Computed values

## Na2Se5Si2 (Cmcm, orthorhombic), -1.5% equibiaxial strain in (100)
PBEsol results
longest distance from Na to its first shell of neighbours: 3.124 Å
strain normal to the (100) plane: 1.248 %

## Na2FeO3 (Cmc21), +0.5% biaxial strain in the (001) plane
PBEsol results
longest distance from Na to its first shell of neighbours: 2.390 Å
strain normal to the (001) plane: -0.513 %

## NaAgH2O2 (P21212), +2% uniaxial strain along [100]
PBEsol results
longest distance from Na to its first shell of neighbours: 2.327 Å
mean transverse strain: -0.647 %

## Ag2F5Na3 (Immm, orthorhombic), uniaxial strain ∥ [001]: -2%
PBE results
longest distance from Na to its first shell of neighbours: 2.451 Å
mean transverse strain: 0.766 %

## N3Na3W (Cc, monoclinic), +0.5% equibiaxial strain in (010)
PBE results
longest distance from Na to its first shell of neighbours: 2.757 Å
strain normal to the (010) plane: -0.438 %

## NaSSeTi (Pmm2, orthorhombic), +2% equibiaxial strain in (001)
LDA results
longest distance from Na to its first shell of neighbours: 2.799 Å
strain normal to the (001) plane: -2.251 %

## NaSSbTe (Pmm2, orthorhombic)
PBE results
longest distance from Na to its first shell of neighbours: 3.055 Å

## NaMgF3 (Pnma), +4.5% uniaxial strain along [100]
PBEsol results
longest distance from Na to its first shell of neighbours: 2.695 Å
mean transverse strain: -1.142 %

## Br2HNaZn (Pmmm, orthorhombic), under 5 GPa pressure
PBEsol results
longest distance from Na to its first shell of neighbours: 2.987 Å
change in volume: -9.806 %

## Na3LiZn2S4 (Imm2), at 20 GPa
PBEsol results
longest distance from Na to its first shell of neighbours: 3.329 Å
change in volume: -25.49 %

## Na4O4Sn (P-1, triclinic), uniaxial strain ∥ [001]: -3%
PBEsol results
longest distance from Na to its first shell of neighbours: 2.631 Å
mean transverse strain: 0.967 %

## Na8O12SnTi3 (C2, monoclinic), under 8 GPa pressure
PBEsol results
longest distance from Na to its first shell of neighbours: 2.459 Å
change in volume: -6.885 %

## NaGaSi2O6 (C2/c), +0.75% uniaxial strain along [100]
PBE results
longest distance from Na to its first shell of neighbours: 2.449 Å
mean transverse strain: -0.155 %

## Na5LiS6 (Amm2)
PBE results
longest distance from Na to its first shell of neighbours: 2.976 Å

## NaLiCo2O4 (Pmm2)
PBEsol results
longest distance from Na to its first shell of neighbours: 2.309 Å

## Ag3Cl5Na2 (C2/m, monoclinic), -1% equibiaxial strain in (100)
PBEsol results
longest distance from Na to its first shell of neighbours: 2.812 Å
strain normal to the (100) plane: 1.254 %